crystal & symmetry & system & method & remark & result \\
\hline
CoSn4 (100) & P4/nbm, No. 125 & t_film = 6.2 Å & DFT (LDA) & - & density of states within about 0.2 eV of the Fermi level 0.576 states/eV per atom; spin polarisation near the Fermi level -26.04 %; largest spin moment on one atom 0.416 μB \\
YTi2Co3 (110) & P4/mmm, No. 123 & t_film = 10.5 Å & optB86b-vdW & - & density of states within about 0.2 eV of the Fermi level 0.948 states/eV per atom \\
Ti4NiGaN2 (11-20) & P-6m2, No. 187 & t_film = 7.4 Å & DFT-PBEsol & - & density of states within about 0.2 eV of the Fermi level 0.700 states/eV per atom \\
PuMn2Si2 & I4/mmm & (100) surface, 3.8 Å film & DFT-r2SCAN & doubtful & density of states within about 0.2 eV of the Fermi level 0.789 states/eV per atom; spin polarisation near the Fermi level 63.81 %; largest spin moment on one atom 3.694 μB \\
SrMgAg & P4/nmm & (100) surface, 6.8 Å film & DFT-HSE06 & - & density of states within about 0.2 eV of the Fermi level 0.559 states/eV per atom \\
Ti4Fe (100) & I4/m, No. 87 & t_film = 14.1 Å & r2SCAN+rVV10 & - & density of states within about 0.2 eV of the Fermi level 1.090 states/eV per atom \\
BaPtGa2 (11-20) & R-3m, No. 166 & t_film = 6.4 Å & DFT-HSE06 & doubtful & density of states within about 0.2 eV of the Fermi level 0.775 states/eV per atom \\
MgTiTa (110) & P4/nmm, No. 129 & t_film = 4.6 Å & DFT-HSE06 & - & density of states within about 0.2 eV of the Fermi level 1.036 states/eV per atom \\
CrRh4 & I4/m & (110) surface, 8.4 Å film & DFT-PBEsol & - & density of states within about 0.2 eV of the Fermi level 1.516 states/eV per atom; spin polarisation near the Fermi level 18.90 %; largest spin moment on one atom 1.471 μB \\
NbV4Fe5 (110) & P4/mmm, No. 123 & t_film = 5.9 Å & WC & doubtful & density of states within about 0.2 eV of the Fermi level 1.000 states/eV per atom; spin polarisation near the Fermi level -32.99 %; largest spin moment on one atom 0.993 μB \\
WMo9 & P4/mmm & (110) surface, 6.6 Å film & r2SCAN+SOC & doubtful & density of states within about 0.2 eV of the Fermi level 0.757 states/eV per atom \\
hcp hafnium metal (0001) & - & t_film = 12.5 Å & DFT (LDA) & - & density of states within about 0.2 eV of the Fermi level 1.026 states/eV per atom \\
TaV2Fe3 & P4/mmm, No. 123 & - & DFT-HSE06 & - & density of states within about 0.2 eV of the Fermi level 0.187 states/eV per atom \\
Fe2Ni5 (11-20) & R-3m, No. 166 & t_film = 3.7 Å & DFT-r2SCAN & - & density of states within about 0.2 eV of the Fermi level 0.828 states/eV per atom; spin polarisation near the Fermi level -60.02 %; largest spin moment on one atom 3.176 μB \\
HfVAu4 (110) & P4/mmm, No. 123 & t_film = 7.4 Å & DFT-r2SCAN & - & density of states within about 0.2 eV of the Fermi level 0.494 states/eV per atom; spin polarisation near the Fermi level -17.33 %; largest spin moment on one atom 2.411 μB \\
Sc5PS4 & Immm, No. 71 & - & r2SCAN-L & - & density of states within about 0.2 eV of the Fermi level 0.494 states/eV per atom \\
niobium hemicarbide (10-10) & P-3m1, No. 164 & t_film = 10.8 Å & DFT (LDA) & - & density of states within about 0.2 eV of the Fermi level 0.717 states/eV per atom \\
VPt4Pd2 & C2/m & (100) surface, 8.6 Å film & rMS-RPBEl & - & density of states within about 0.2 eV of the Fermi level 1.166 states/eV per atom \\
Z phase (TaCrN) & - & (100)-oriented surface, t_film = 4.5 Å & TM & doubtful & density of states within about 0.2 eV of the Fermi level 0.659 states/eV per atom; spin polarisation near the Fermi level 10.74 %; largest spin moment on one atom 2.252 μB \\
BaLa2O2 & I4/mmm, No. 139 & - & WC & doubtful: it relaxed to a cell whose proportions differ from the given one's by over 8% & density of states within about 0.2 eV of the Fermi level 1.236 states/eV per atom \\
TiPd2In & P63/mmc, No. 194 & - & optPBE-vdW & - & density of states within about 0.2 eV of the Fermi level 0.435 states/eV per atom \\
Hf2RuAu6 (001) & C2/m, No. 12 & t_film = 6.2 Å & r2SCAN+SOC & - & density of states within about 0.2 eV of the Fermi level 0.633 states/eV per atom \\
K2IrBr6 & Fm-3m & (111) surface, 11.7 Å film & HISS+SOC & - & density of states within about 0.2 eV of the Fermi level 0.525 states/eV per atom \\
Hf2CuGe (100) & P21/m, No. 11 & t_film = 9.9 Å & DFT-HSE06 & - & density of states within about 0.2 eV of the Fermi level 0.373 states/eV per atom \\